Calculated properties

1. VMo7 (P4/mmm), point defect Cr(V), 1 in 4: DFT (r2SCAN) ΔE_sub 1.06 eV